Calculated properties

Crystal	Space group	Method	Result
Hf4VRu5	P4/mmm	r2SCAN	Hf 5d projected DOS at the Fermi level (states/eV per Hf atom) 0.16; V 3d projected DOS at the Fermi level (states/eV per V atom) 0.71; Ru 4d projected DOS at the Fermi level (states/eV per Ru atom) 0.21
Mg8Ni2Pd	C2/m	r2SCAN	Ni 3d projected DOS at the Fermi level (states/eV per Ni atom) 0.48; Pd 4d projected DOS at the Fermi level (states/eV per Pd atom) 0.13
rhombohedral CaAlC	R3̄m	r2SCAN+rVV10	Ca 3d projected DOS at the Fermi level (states/eV per Ca atom) 0.47; Al 3p projected DOS at the Fermi level (states/eV per Al atom) 0.083; C 2p projected DOS at the Fermi level (states/eV per C atom) 0.033
rhombohedral La₂Pd₂Zn₁₅	R3̄m	r2SCAN	La 5d projected DOS at the Fermi level (states/eV per La atom) 1.05; La 4f projected DOS at the Fermi level (states/eV per La atom) 0.097; Pd 4d projected DOS at the Fermi level (states/eV per Pd atom) 0.19; Zn 3d projected DOS at the Fermi level (states/eV per Zn atom) 0.009
triclinic Ir₄PdB₄	P1̄	r2SCAN	Ir 5d projected DOS at the Fermi level (states/eV per Ir atom) 0.47; Pd 4d projected DOS at the Fermi level (states/eV per Pd atom) 0.29; B 2p projected DOS at the Fermi level (states/eV per B atom) 0.10
orthorhombic V₃Rh₃Pd₂	Immm	r2SCAN	V 3d projected DOS at the Fermi level (states/eV per V atom) 1.15; Rh 4d projected DOS at the Fermi level (states/eV per Rh atom) 0.49; Pd 4d projected DOS at the Fermi level (states/eV per Pd atom) 0.37
PrCo3Ga2	P6/mmm	r2SCAN	Pr 5d projected DOS at the Fermi level (states/eV per Pr atom) 0.39; Co 3d projected DOS at the Fermi level (states/eV per Co atom) 0.84; Ga 4s projected DOS at the Fermi level (states/eV per Ga atom) 0.021; Ga 4p projected DOS at the Fermi level (states/eV per Ga atom) 0.28
Mg4Ag15Sn	P4/mmm	r2SCAN	Ag 4d projected DOS at the Fermi level (states/eV per Ag atom) 0.046; Sn 5s projected DOS at the Fermi level (states/eV per Sn atom) 0.078; Sn 5p projected DOS at the Fermi level (states/eV per Sn atom) 0.78
Sc3NbCo8	R3m	r2SCAN	Sc 3d projected DOS at the Fermi level (states/eV per Sc atom) 0.45; Nb 4d projected DOS at the Fermi level (states/eV per Nb atom) 1.08; Co 3d projected DOS at the Fermi level (states/eV per Co atom) 0.90
monoclinic Ni₃RhCu	P2₁/m	r2SCAN	Ni 3d projected DOS at the Fermi level (states/eV per Ni atom) 1.05; Rh 4d projected DOS at the Fermi level (states/eV per Rh atom) 0.82; Cu 3d projected DOS at the Fermi level (states/eV per Cu atom) 0.24
BaCaPdZn	R3m	r2SCAN+rVV10	Ba 5d projected DOS at the Fermi level (states/eV per Ba atom) 0.77; Ca 3d projected DOS at the Fermi level (states/eV per Ca atom) 0.43; Pd 4d projected DOS at the Fermi level (states/eV per Pd atom) 0.10; Zn 3d projected DOS at the Fermi level (states/eV per Zn atom) 0.005
monoclinic Mn₂O₃F	C2	r2SCAN+U	Mn 3d projected DOS at the Fermi level (states/eV per Mn atom) 0.13; O 2p projected DOS at the Fermi level (states/eV per O atom) 0.053; F 2p projected DOS at the Fermi level (states/eV per F atom) 0.040
tetragonal Y₂TiPt₄Al₃	P4̄m2	r2SCAN	Y 4d projected DOS at the Fermi level (states/eV per Y atom) 0.82; Ti 3d projected DOS at the Fermi level (states/eV per Ti atom) 1.28; Pt 5d projected DOS at the Fermi level (states/eV per Pt atom) 0.30; Al 3p projected DOS at the Fermi level (states/eV per Al atom) 0.47
W2Ir5Pt	Amm2	r2SCAN	W 5d projected DOS at the Fermi level (states/eV per W atom) 0.55; Ir 5d projected DOS at the Fermi level (states/eV per Ir atom) 0.58; Pt 5d projected DOS at the Fermi level (states/eV per Pt atom) 0.49
Sc4Bi2SbAs	P2/m	r2SCAN+rVV10	As 4p projected DOS at the Fermi level (states/eV per As atom) 0.055
orthorhombic Zr₃NiPt₂ZnAl₂	Amm2	r2SCAN	Zr 4d projected DOS at the Fermi level (states/eV per Zr atom) 0.80; Ni 3d projected DOS at the Fermi level (states/eV per Ni atom) 0.38; Pt 5d projected DOS at the Fermi level (states/eV per Pt atom) 0.21; Zn 3d projected DOS at the Fermi level (states/eV per Zn atom) 0.011; Al 3p projected DOS at the Fermi level (states/eV per Al atom) 0.42